Computed values

chromium silver selenide Cr3AgSe8 (space group C2/m) by LDA → total magnetic moment per atom 0.28 μB/atom
magnesium tantalum oxide Mg4Ta2O9 (space group P321) by SevenNet-l3i5 (machine-learned potential) → min. optical phonon freq. at Γ (imag. as negative) 49.83 cm⁻¹
Mg-Ti-Ag-Zn compound MgTi4Ag2Zn (space group R-3m) by PBEsol → mean density of states in a window of roughly ±0.2 eV centred on E_F 0.959 states/eV per atom, degree of spin polarisation around E_F -24.44 %, elastic modulus C11 187.1 GPa, elastic modulus C12 94.47 GPa, elastic modulus C13 51.67 GPa, elastic modulus C33 214.1 GPa
B19 AuTi (space group Pmma), pressure: 5 GPa by PBEsol → largest Ti–ligand distance in the first coordination shell 2.895 Å, ΔV/V_0 -3.017 %
Ga2MnSbO8 (space group Cmmm) by PBEsol+SOC → mean density of states in a window of roughly ±0.4 eV centred on E_F 0.275 states/eV per atom, maximum site-projected spin moment 2.221 μ_B, maximum absolute local orbital moment 0.015 μ_B
barium copper oxide BaCu3O4 (space group Pm-3n) by PBEsol → mean density of states in a window of roughly ±0.4 eV centred on E_F 0.662 states/eV per atom
Sn3VS3Se5 (space group Pm) by TASK → total magnetic moment per atom 0.08 μB/atom
Ni10Mg2As3P (space group C2), (010) in-plane biaxial strain of +3% by HSEsol → mean density of states in a window of roughly ±0.4 eV centred on E_F 0.384 states/eV per atom, strain energy 13.49 meV/atom, average in-plane stress (tensile positive) 5.609 GPa
cobalt tungsten germanide Co2WGe2 (space group I4/mmm) by LDA → mean density of states in a window of roughly ±0.2 eV centred on E_F 0.866 states/eV per atom
Pt-Ni compound Pt5Ni2 (space group I4/mmm), uniaxially strained by +1.5% along [110] by HISS (remark: doubtful: the cells may be in different spin or electronic states, so their differences needn't come from the stated change) → total magnetic moment per atom 0.59 μB/atom
lead magnesium zinc telluride PbMg2ZnTe4 (space group Pmm2) by MS1 (remark: doubtful) → harmonic mean of the directional hole effective masses 0.514 m0
tantalum mercury nitride Ta3HgN (space group Cmcm), at the lattice parameters of Ta3ZnN by HSE06 → mean density of states in a window of roughly ±0.2 eV centred on E_F 0.330 states/eV per atom